Simulation summary

[rev-vdW-DF2//r²SCAN+rVV10] SF₆ adsorbate on a dried a-SiO₂ slab with strained, exposed Si and 1.4 free OH groups/nm², intact molecule, surface coverage 0.69 nm^-2 (remark: the same calculation in r2SCAN+rVV10 missed its lab check; one small patch, and a learned potential made the glass; the surface is metastable, as it has a lower form): adsorbate binding energy Eb (more negative = stronger binding) = -0.26 eV